Compound; Space group; Method; Remark; Shear sound speed (polycrystalline) [km/s]; Θ_D (elastic) [K]
Cr-Co compound CrCo4; I4/m, no. 87; GGA-PBEsol; doubtful; 3.798; 577.0